{"compound": "Mg2NiAu", "space_group": "P4/mmm", "method": "r2SCAN", "field gradient Vzz (Au) [×10²¹ V/m²]": 15.2, "field gradient's asymmetry (Au)": 0.00, "quadrupole coupling size (Au) [MHz]": 201, "highest NQR line (Au) [MHz]": 101}
{"compound": "tetragonal SnO(001)/cubic PbTe(110)", "method": "r²SCAN+rVV10 with HSE06 band edges", "remark": "this method missed its lab check", "valence offset (film less substrate) [eV]": 0.22, "conduction offset (film less substrate) [eV]": 0.25}
{"compound": "HfSe2 on BiTeI", "method": "r²SCAN+rVV10 with HSE06 band edges", "remark": "this method failed a lab check: barrier for holes", "hole barrier from the lower sheet into the upper [eV]": -0.420}
{"compound": "Ni₂RhPt", "space_group": "I4/mmm, #139", "method": "r²SCAN+SOC", "orbital moments (spins along c, Rh) [μB]": 0.056, "orbital moments (spins along c, Pt) [μB]": 0.098, "orbital moments (spins along a, Ni) [μB]": 0.034, "orbital moments (spins along a, Rh) [μB]": 0.064}
{"compound": "Sr2AgAu", "space_group": "Amm2", "method": "r2SCAN", "lowest plasmon [eV]": 7.46}
{"compound": "BaGa₂SiO₆", "space_group": "C2/c, #15", "system": "at T = 300 K", "method": "r2SCAN", "lattice thermal conductivity [W/(m K)]": 1.7, "isotopically pure lattice thermal conductivity [W/(m K)]": 1.7, "lattice thermal conductivity in 100 nm grains [W/(m K)]": 1.6, "lattice thermal diffusivity [mm²/s]": 0.85, "heat capacity weighted anharmonic linewidth percent of frequency": 3.5}
{"compound": "Na₃SbO₃", "space_group": "I4̄3m, #217", "system": "at T = 300 K", "method": "r2SCAN", "median speed (heat carriers) [km/s]": 2.7}
{"compound": "ScCr₂C₂", "space_group": "Fddd, #70", "method": "r2SCAN", "remark": "The state that began with all its spins parallel has moments of quite other sizes, and lies 8.2 meV per spin above this order in r2SCAN, which is far more than in the model. So its spins don't follow the model, and none of these values can be relied on", "Curie Weiss temperature [K]": 310}